First-principles data

CaLaBiTe [R3m, rhombohedral]
functional: HSE06+SOC
electrical conductivity per relaxation time σ/τ of the undoped material at 300 K: 0.10 ×10¹⁸ per Ω m s
electrical conductivity per relaxation time σ/τ of the undoped material at 600 K: 1.1 ×10¹⁸ per Ω m s
electrical conductivity per relaxation time σ/τ of the undoped material at 900 K: 3.2 ×10¹⁸ per Ω m s

Ba3Ir(CN)3 [P6_3/m, hexagonal]
functional: HSE06+SOC
σ_aa/τ at zero doping and T = 600 K: 0.00015 ×10¹⁸ per Ω m s
σ_aa/τ at zero doping and T = 900 K: 0.010 ×10¹⁸ per Ω m s
relaxation-time-normalized electrical conductivity of the undoped crystal parallel to the c axis at 600 K: 0.00012 ×10¹⁸ per Ω m s
relaxation-time-normalized electrical conductivity of the undoped crystal parallel to the c axis at 900 K: 0.0082 ×10¹⁸ per Ω m s

Ba2Ag2SbP [P-6m2, hexagonal]
functional: r2SCAN+SOC
remark: The undoped crystal's own electrons and holes change the coefficient by 10 μV/K or more up to 10¹⁸ per cm³ at 300 K, up to 10¹⁹ at 600 K and up to 10²⁰ at 900 K, and the second set's often at heavier doping and lower temperature too. Those values hang on the gap, and on giving electrons and holes the same relaxation time. r2SCAN usually makes a gap too narrow. HSE06 gives these bands a gap of 0.38 eV
electrical conductivity per relaxation time σ/τ of the undoped material at 300 K: 0.18 ×10¹⁸ per Ω m s
electrical conductivity per relaxation time σ/τ of the undoped material at 600 K: 1.5 ×10¹⁸ per Ω m s
electrical conductivity per relaxation time σ/τ of the undoped material at 900 K: 4.1 ×10¹⁸ per Ω m s

HgCd2Te3 [Cmc21]
functional: r2SCAN+SOC
remark: The undoped crystal's own electrons and holes change the coefficient by 10 μV/K or more up to 10¹⁸ per cm³ at 600 K and up to 10¹⁹ at 900 K, and the second set's often at heavier doping and lower temperature too. Those values, of which some even have their sign reversed, hang on the gap, and on giving electrons and holes the same relaxation time. r2SCAN usually makes a gap too narrow. HSE06 gives these bands a gap of 0.76 eV
relaxation-time-normalized electrical conductivity of the undoped crystal parallel to the c axis at 300 K: 0.00018 ×10¹⁸ per Ω m s
relaxation-time-normalized electrical conductivity of the undoped crystal parallel to the c axis at 600 K: 0.039 ×10¹⁸ per Ω m s
relaxation-time-normalized electrical conductivity of the undoped crystal parallel to the c axis at 900 K: 0.29 ×10¹⁸ per Ω m s